At the PBE+D3(BJ) level, an ultrathin sheet of zirconium(IV) telluride (ZrTe₂) (P3̄m1) (3 monolayers) shows a work function Φ of 4.90 eV.
According to DFT (LDA), the (010) surface of TaNbSb2 (Imm2) (7.5 Å film) has a work function Φ of 4.73 eV.
At the PBE+D3(BJ) level, an ultrathin sheet of stage-2 LiC₁₂ (1-layer-thick film) shows a work function Φ of 3.31 eV.
According to DFT-PBEsol, As on the S site (AsS) in a sheet of W₂Se₃S (with 25% arsenic) (remark: doubtful) has a work function Φ of 5.18 eV.
According to MS2, a Ta₂NbC₃(001) slab (Immm) (9.5 Å thick film) has a work function Φ of 4.09 eV.
At the DFT-PBEsol level, a (110) film of Sn (about 12 Å thick, with Si for the outermost Sn) shows a work function Φ of 4.91 eV.
According to DFT-PBEsol, an alpha-molybdenum diboride(112̄0) slab (10.6 Å thick film) has a work function Φ of 5.31 eV.
According to DFT-PBE, a Co₂HfSi₂(100) slab (I4/mmm) (7.4 Å thick film) has a work function Φ of 4.59 eV.
According to DFT-PBEsol, a TaVC(112̄0) slab (P3m1) (6.0 Å thick film) has a work function Φ of 3.64 eV.
At the DFT-PBEsol level, a La₂Sb(100) slab (I4/mmm) (6.9 Å thick film) shows a work function Φ of 2.85 eV.
At the DFT-PBEsol level, a WC-type niobium(III) nitride(112̄0) slab (P6̄m2) (5.9 Å thick film) shows a work function Φ of 4.08 eV. Measurements on NbN (phase not stated) find a work function of 3.92 eV.
According to DFT-PBEsol, a slab cut parallel to the (001) plane of hafnium(IV) carbide (HfC) (~12 Å thick, outermost Hf replaced by Zr) has a work function Φ of 4.04 eV.
According to PW91, a MoPt2-type VNi₂(010) slab (3.5 Å thick film) has a work function Φ of 4.28 eV.
According to DFT (LDA), an ultrathin sheet of 3R graphite (carbon) (1-layer-thick film) has a work function Φ of 4.47 eV. As measured, C (graphene) has a work function of 4.79 eV (quasi-free-standing monolayer on SiC, hydrogen-intercalated).
According to DFT (LDA), a NbSiC₂(101̄0) slab (P6₃mc) (13.7 Å thick film) has a work function Φ of 4.02 eV.
According to DFT-PBEsol, a WC-type molybdenum mononitride(112̄0) slab (P6̄m2) (8.6 Å thick film) has a work function Φ of 4.25 eV. Measurements on MoN (phase not stated) find a work function of 5.33 eV (capacitor top electrode material).
At the DFT (r2SCAN) level, a Ti₂CuAl₃(010) slab (Cm) (7.7 Å thick film) shows a work function Φ of 4.07 eV.
At the DFT (r2SCAN) level, a θ-tantalum(III) nitride(112̄0) slab (P6̄m2) (10.2 Å thick film) shows a work function Φ of 4.57 eV. In experiments on TaN (phase not stated), the work function is 4.3 eV (film, approximate, gate metal).
According to DFT (LDA), a LiFeP(100) slab (P4/nmm) (9.1 Å thick film) (remark: doubtful) has a work function Φ of 4.48 eV.
At the WC level, a slab cut parallel to the (100) plane of Zr₂Zn (~8 Å thick, outermost Zn replaced by Au) shows a work function Φ of 3.69 eV.
At the rev-vdW-DF2 level, a W₂GeSi₃(010) slab (Amm2) (9.1 Å thick film) shows a work function Φ of 4.62 eV.
At the DFT (LDA) level, an Au₃AgIn(112̄0) slab (P3m1) (9.2 Å thick film) shows a work function Φ of 4.94 eV.
At the rev-vdW-DF2 level, the (001) surface of pyrite-type RhSe2 (Pa-3) (12.2 Å film) shows a work function Φ of 4.97 eV.
At the DFT-PBE level, a PtPdGeSi(100) slab (Pmn2₁) (5.4 Å thick film) shows a work function Φ of 4.59 eV.
According to DFT (r2SCAN), a ReRu₃(0001) slab (P6₃/mmc) (8.7 Å thick film) has a work function Φ of 4.96 eV.
According to DFT (LDA), the (110) surface of PdNi3 (Pmmm) (6.2 Å film) has a work function Φ of 5.37 eV.
According to revPBE, the (100) surface of NiCu (C2/m) (4.0 Å film) has a work function Φ of 4.86 eV.
At the DFT (r2SCAN) level, a RuCo₅(001) slab (P2/m) (18.6 Å thick film) shows a work function Φ of 5.08 eV.
At the DFT (LDA) level, the (100) surface of AlSb (Cmcm) (10.9 Å film) shows a work function Φ of 4.71 eV. Experimentally, AlSb (zincblende, F-43m) has a work function of 4.86 eV.
At the DFT (r2SCAN) level, a slab cut parallel to the (0001) plane of metallic silver (Ag) (~7 Å thick, outermost Ag replaced by Au) shows a work function Φ of 4.92 eV.
According to DFT (r2SCAN), a TiPtSi₂(100) slab (Pmn2₁) (8.0 Å thick film) has a work function Φ of 4.42 eV.
According to DFT-PBE, a CaZrCo₄Si₄(010) slab (C2/m) (7.6 Å thick film) has a work function Φ of 4.22 eV.